Calculated properties

Crystal & System & Theory & Remark & Energy relative to the bulk monoclinic (P21/c) phase and free H2O at 0 K [meV per cation] \\
\hline
m-HfO2 (-111) slab in vacuum (P21/c, 3 cation layers) & each surface carrying 4 added H2O per 44 Å² & r2SCAN on r2SCAN+rVV10 geometries & not checked against measurements & -192.0 \\
m-Hf0.5Zr0.5O2 (100) slab in vacuum (P21/c, 6 cation layers) & Hf and Zr on alternating planes, each surface covered with 3 H2O per 27 Å² cell & PBEsol on r2SCAN+rVV10 geometries & not checked against measurements & -143.3 \\